Simulation summary

crystal  space group  system  theory  remark  result
amorphous InGaZnO4 (cooled at 270 K/ps)  -  Zn atom (bonded to 4 O; 3.54 Å from the defect) at interstitial H (charge -1; as H on metal; nearest metals Ga at 1.6 Å, Ga at 2.0 Å, In at 2.6 Å, Zn at 3.5 Å and Zn at 3.5 Å)  r²SCAN  such values missed their lab check; a learned potential made the glass; usually not the lowest form at this charge  C_Q (e²qQ/h) of ⁶⁷Zn 16.4 MHz; η_Q 0.64
amorphous SiOCN with 11% H (modelled as Si40O40N18C10H14)  -  reaction Si-O + NH3 → Si-NH2 + H-O of one molecule with one Si-O bond, at one 1.63 Å bond picked as typical, with the attacked Si bonded to 1 O, 2 N and 1 C, and the leaving O to 2 Si at an angle of 114° to the bond  r2SCAN+rVV10  barely checked against measurements; the glass is a bond-switching model; probably about 0.2 eV too low, to judge by coupled cluster on molecules  transition state energy E_TS (referenced to the free gas and pristine glass) 2.13 eV; activation energy E_a from the lowest-energy pre-reaction state at the bond 2.88 eV
amorphous In-Ga mixed oxide with a molar In-to-Ga ratio of 1:1  -  In atom (bonded to 5 O; 2.87 Å from the defect) at interstitial H (charge +1; as a hydroxyl; nearest metals Ga at 2.4 Å, In at 2.6 Å, In at 2.6 Å, In at 2.9 Å and In at 3.2 Å)  LAK on r2SCAN geometries  such values missed their lab check, which had only other elements; a learned potential made the glass  ¹¹⁵In quadrupolar coupling constant C_Q -182 MHz
reaction AlH(acac)* → AlH* + acac* on Al-terminated RuAl(100)  -  acac: acetylacetonate  harmonic transition-state theory on rev-vdW-DF2  this method missed its lab check on barriers; an earlier saddle may be higher; the saddle is mainly another motion than the bond's breaking  log10(k_1/s⁻¹), forward step, T = 200 °C -2.5; log10(k_1/s⁻¹), forward step, T = 300 °C 0.5; log10(k_1/s⁻¹), forward step, T = 400 °C 2.6; log10 of the reverse reaction rate per site in s⁻¹ at unit coverages and 300 °C 10.6
2-atom Ru cluster on Ru(0001), with a full layer of H in fcc hollows  -  lowest-energy configuration found, surface reaction allowed  r2SCAN+rVV10  it reacts with the surface, and a lower structure may well be missing  shortest intracluster Ru–Ru distance 2.40 Å; d_min(H_surf) 1.59 Å; Bader net charge on the supported cluster (positive = electron-deficient) 0.60 e; net spin magnetisation of the cluster by Hirshfeld partitioning 0.0 μB; adhesion energy relative to the free cluster frozen in its supported geometry (positive = bound) 6.70 eV
aqueous half-reaction [CoF(H2O)5]²⁺ + e⁻ ⇌ [CoF(H2O)5]⁺  -  -  r2SCAN-D4/SMD//B3LYP-D4 with no outer waters and a literature proton hydration energy  the same calculation in ωB97M-V/SMD missed its lab check; the method's mean absolute error on like measurements is 0.26 V  standard potential E° vs. SHE 1.52 V
H-passivated Ge(100)-2×1 surface made up of H–Ge–Ge–H dimers  -  band of the rock of CH3 bonded to C (mixed with the rock of CH3 bonded to N; the highest in wavenumber of 4 such; 3 modes per cell) at the reacting site after the step Ge-H* + Hf(NEtMe)4 → Ge-Hf(NEtMe)3* + HNEtMe, simulation cell of 1.3 nm²  rev-vdW-DF2  not checked against measurements; the product may have lower forms  absolute IR intensity A per cell (E-field perpendicular to the surface) 2.6 km/mol
near-interfacial V_O in an amorphous HfO₂/InGaZnO₄ bilayer, both layers amorphous  -  2.4 Å into the amorphous InGaZnO4 from interface 1, total charge +1, reaction: H in the O vacancy → the vacancy + H on a nearby anion  r2SCAN + transition-state theory with a kT/h prefactor  one path at one site in one model; not checked against measurements  log10 k_f (k_f in s⁻¹, ZPE-corrected) at 125 °C -1.0; log10 k_f (k_f in s⁻¹, ZPE-corrected) at 400 °C 4.9
α-SnO  P4/nmm  vacancy of O next to a vacancy of O, charge +2  r²SCAN  such values missed their lab check, which had only other elements  initial-state chemical shift of the Sn 3d binding energy with respect to the defect-free host, averaged over 2 atoms located 1.7 Å from the center of the defect 0.24 eV; initial-state chemical shift of the Sn 3d binding energy with respect to the defect-free host, averaged over 2 atoms located 3.3 Å from the center of the defect 0.51 eV; initial-state chemical shift of the Sn 3d binding energy with respect to the defect-free host, averaged over 2 atoms located 3.4 Å from the center of the defect 0.49 eV
fourth intermediate in the aqueous cleavage of the Si-O bond of SiF3-OSi(OH)3 (a cluster model of SiO2) by NH3  -  3 further explicit waters, etchant at 1 mol/L, associative path; at this point: adduct  B3LYP-D4/C-PCM  -  length of the Si–O bond to the leaving group 1.947 Å; Si–N bond distance (new bond) 1.946 Å; angle between the newly formed bond and the leaving-group bond 85 degrees
interstitial oxygen close to the interface of o-HfO₂(100) with amorphous SiO₂  -  host a-SiO₂, depth from interface 2: 6.2 Å, bonded neighbors: 2 Si at q = 0, 2 Si at q = -2  HISS  one site in one model; its depth differs with its charge; the same calculation in HSE06 missed its lab check  defect charge transition energy (0/-2) above the valence band edge of orthorhombic HfO₂ 3.54 eV
AlN(0001), with NH2 on three in four of the top Al atoms and NH3 on the rest  -  surface N atom (bonded to H, N and Al; accepting 2 H bonds from N, donating an H bond to N; level with the adsorbate-free surface's top heavy atom) beside reacted XeF2 (split into Xe (with no bond to the surface), F (with no bond to the surface) and F (on Al)), coverage 1.00 per nm²  r2SCAN ΔSCF on r2SCAN+rVV10 geometries  its lab check passed, but had no case like this; the slab has an unscreened polarization field; the slab's own field lowers the top's lines by roughly 0.55 eV against the substrate's; other products may be lower  E_B(N 1s) (adsorbate-free surface E_vac = 0, calibrated to one experimental line) 402.12 eV; nitrogen 1s core-electron binding energy shift (ΔCEBE) from the same level in the substrate 1.42 eV; N 1s CLS in the initial-state approximation, relative to the substrate peak 0.60 eV